DFT results

| crystal | symmetry | method | result |
|---|---|---|---|
| magnesium sulphide | P6₃mc | r2SCAN | elastic modulus c11 90.7 GPa; elastic modulus c12 50.4 GPa; elastic modulus c13 39.9 GPa; elastic modulus c33 98.3 GPa; elastic modulus c44 18.8 GPa |
| Cu₂InAlS₄ | I4̄2m | r2SCAN | elastic modulus c11 109 GPa; elastic modulus c12 73.1 GPa; elastic modulus c13 66.9 GPa; elastic modulus c33 105 GPa; elastic modulus c44 42.9 GPa; elastic modulus c66 48.5 GPa |
| Cu₂ZnZrS₄ | I4̄2m | r2SCAN | elastic modulus c11 98.4 GPa; elastic modulus c12 78.6 GPa; elastic modulus c13 68.4 GPa; elastic modulus c33 93.6 GPa; elastic modulus c44 21.3 GPa; elastic modulus c66 30.5 GPa |
| Li2CdSiO4 | Pmn21 | r2SCAN | elastic modulus c44 29.7 GPa; elastic modulus c55 49.2 GPa; elastic modulus c66 52.1 GPa |